r2SCAN+rVV10 run on H-covered Si(001)-2×1, reaction GaCl3(g) + H* → GaCl2* + HCl(g) (exchange with a surface group; the two bonds swap partners) at a surface Ge atom next to Ge, 2.36 nm² cell (remark: not checked against measurements) finished: barrier height referenced to the adsorbed state = 1.09 eV, ΔETS with reactants at infinite separation as reference = 0.37 eV, reverse barrier from the adsorbed products = 0.72 eV, overall energy barrier including desorption (largest rise from any state to a later one) = 1.09 eV
a collision-limit estimate on ωB97M(2)//PBE0-D3(BJ) run on gas-phase reaction W(CO)5(NMe3) → W(CO)5 + NMe3 (remark: not checked against measurements) finished: log10 of the upper limit to the high-pressure-limit rate constant (s⁻¹) at 200 °C = 1.7, log10 of the upper limit to the high-pressure-limit rate constant (s⁻¹) at 300 °C = 4.8, log10 of the upper limit to the high-pressure-limit rate constant (s⁻¹) at 400 °C = 7.0
DD-PBE0 on HSE06 geometries run on diamond cubic silicon, F–C defect pair (F_{i}–C_{Si}), charge 0, spin 1/2, about Cs symmetry, nucleus: Si with 4 Si at 2.33 to 2.36 Å, 3.47 Å from the atom with the most spin, mean of 2 alike (remark: this charge is never the stable one; probably depends on the cell's size; the isotropic part lacks core polarization) finished: ²⁹Si isotropic hf coupling (Axx + Ayy + Azz)/3 = -17.8 MHz, b(²⁹Si) (A∥ = a + 2b) = -0.27 MHz
DFT (PBEsol) run on polar orthorhombic (Pca21) Hf0.5Zr0.5O2 with Ge on 6.25% of the cation sites, stress-free, one quasi-random Hf15Zr15Ge2O64 cell, single domain, axis 1 the long one and 3 along the polarization as counted from fluorite (remark: not checked against measurements) finished: e33 = -1.65 C m⁻², e31 = -2.32 C m⁻², e32 = -1.78 C m⁻², e15 = -0.43 C m⁻², e24 = 0.87 C m⁻²